Q: What does PBE give for tetragonal ordered SnPbSe1.5S0.5 (space group I4/mmm, #139) (remark: doubtful: it includes the strain energy of another functional's geometry)?
A: The SnPbSe2–SnPbS2 mixing energy (P4/mmm endmembers as reference) is 3.914 meV per atom.

Q: What does WC give for tetragonal PbSnSeS (space group I-4m2, #119) (remark: doubtful: it includes the strain energy of another functional's geometry)?
A: The SnPbSe2–SnPbS2 mixing energy (P4/mmm endmembers as reference) is 8.654 meV per atom.